HSE06 hybrid DFT predicts that the point defect Cr_Hf in monoclinic hafnium(IV) oxide (charge +2, spin 1, about C1 symmetry, nucleus: O with 1 Cr at 1.65 Å and 2 Hf at 2.30 to 2.81 Å, 1.65 Å from the atom with the most spin) (remark: a lower, rearranged state exists) has a principal ¹⁷O hyperfine value (smallest in size) of -1.15 MHz, a principal ¹⁷O hyperfine value (middle in size) of -11.9 MHz, a principal ¹⁷O hyperfine value (largest in size) of 13.6 MHz and a core-polarization part of the isotropic ¹⁷O hyperfine coupling of -7.96 MHz. HSE06 hybrid DFT gives As on Si's site next to B on Si's site in alpha-quartz SiO2 (P3221) (charge -1, spin 1/2, about C1 symmetry, nucleus: O with 1 Si at 1.61 Å and 1 As at 1.75 Å, 1.75 Å from the atom with the most spin) (remark: this charge is never the stable one) a principal ¹⁷O hyperfine value (smallest in size) of -16.8 MHz, a principal ¹⁷O hyperfine value (middle in size) of -17.0 MHz, a principal ¹⁷O hyperfine value (largest in size) of -38.6 MHz and a core-polarization part of the isotropic ¹⁷O hyperfine coupling of 5.03 MHz. HSE06 hybrid DFT predicts that the point defect V_Al in theta-aluminum(III) oxide (charge -1, spin 1, on the Al site with 4 O at a mean 1.77 Å, about C2h symmetry, nucleus: O with 2 Al at 1.89 Å, with the most spin, mean of 2 alike) has a principal ¹⁷O hyperfine value (smallest in size) of 41.6 MHz, a principal ¹⁷O hyperfine value (middle in size) of 42.2 MHz, a principal ¹⁷O hyperfine value (largest in size) of -158 MHz and a core-polarization part of the isotropic ¹⁷O hyperfine coupling of 55.7 MHz. HSE06 hybrid DFT predicts that As on Zn's site in wurtzite ZnO (P63mc) (charge +2, spin 1/2, about C3v symmetry, nucleus: O with 1 As at 1.86 Å and 3 Zn at 2.09 to 2.14 Å, 1.86 Å from the atom with the most spin, mean of 3 alike) (remark: this charge is never the stable one) has a principal ¹⁷O hyperfine value (smallest in size) of -141 MHz, a principal ¹⁷O hyperfine value (middle in size) of -141 MHz, a principal ¹⁷O hyperfine value (largest in size) of -225 MHz and a core-polarization part of the isotropic ¹⁷O hyperfine coupling of 20.3 MHz. HSE06 hybrid DFT predicts that the point defect Cr_Ga in InGaZnO4 (indium gallium zinc oxide) (P2/m, monoclinic) (Ga and Zn ordered in rows, charge +1, spin 1, about Cs symmetry, nucleus: O with 1 Cr at 1.90 Å and 3 In at 2.23 to 2.27 Å, 1.9 Å from the atom with the most spin) has a principal ¹⁷O hyperfine value (smallest in size) of -0.32 MHz, a principal ¹⁷O hyperfine value (middle in size) of 0.63 MHz, a principal ¹⁷O hyperfine value (largest in size) of 6.80 MHz and a core-polarization part of the isotropic ¹⁷O hyperfine coupling of 0.57 MHz. HSE06 hybrid DFT gives the point defect Cu_Ti in rutile titanium(IV) oxide (P4_2/mnm, tetragonal) (charge +2, spin 5/2, about C1 symmetry, nucleus: O with 3 Ti at 1.91 to 2.00 Å, 3.51 Å from the atom with the most spin, mean of 2 alike) (remark: a lower, rearranged state exists) a principal ¹⁷O hyperfine value (smallest in size) of -0.22 MHz, a principal ¹⁷O hyperfine value (middle in size) of -0.43 MHz, a principal ¹⁷O hyperfine value (largest in size) of -3.31 MHz and a core-polarization part of the isotropic ¹⁷O hyperfine coupling of 0.84 MHz.